{"compound": "Sn₂BiSb₃Te₈", "space_group": "Pm", "system": "2D sheet, 2 layers thick", "method": "r2SCAN+rVV10", "hole mass (harmonic mean over directions) [m_e]": 0.234}